## layered hexagonal AlN co-doped with 16.7 cat% Mg and 16.7 cat% Zr, held flat, epitaxially strained to the (0001) plane of the wurtzite phase at -1% biaxial strain, single Al32Mg8Zr8N48 SQS
r2SCAN results
remark: not checked against measurements
energy relative to the wurtzite film: 328.1 meV per formula unit

## Ca-doped layered hexagonal ZnO (8.33% of cation sites, layers held flat), epitaxially strained to the (0001) plane of the wurtzite phase at -1% biaxial strain, single Zn44Ca4O48 SQS
PBEsol results
remark: not checked against measurements
energy relative to the wurtzite film: 261.3 meV per formula unit